Compound	Space group	Case	Functional	Remark	Result
Fe3B	Cmcm	-	r2SCAN	-	energy of formation -0.17 eV per atom
half-Heusler YPdSb	F-43m	wavelength: 580, thickness: 600, diameter: 10, bias: 0.5, gap: HSE06, bands: semilocal, shift: 0.11	HSE06, with r²SCAN's spin-orbit correction and a shift set by hand	with an input set by hand	calculated band gap in the photodiode 0.47 eV
Ga3AlN4	Pm	-	HSE06	-	lattice thermal conductivity along a at 300 K by the Boltzmann equation in HSE06 128.75 W/(m K); lattice thermal conductivity along b at 300 K by the Boltzmann equation in HSE06 167.75 W/(m K); lattice thermal conductivity along c at 300 K by the Boltzmann equation in HSE06 134.38 W/(m K); free path beyond which half of the heat is carried at 300 K by the Boltzmann equation in HSE06 615.7 nm; mean lattice thermal conductivity with one isotope of each element at 300 K by the Boltzmann equation in HSE06 154.74 W/(m K); share of the heat-carrying phonons' scattering that is by four-phonon collisions at 300 K by the Boltzmann equation in HSE06 2.7 %
Cd2Ru2O7	Fd-3m	-	r2SCAN	-	density 6.88 g/cm³; energy above competing phases -99 meV/atom; cohesive energy 4.36 eV/atom